{"formula": "Al3P2As", "sg": "Imm2", "case": "(010) surface, 17.6 Å film", "xc": "PBEsol", "surface energy γ [J/m²]": 0.99}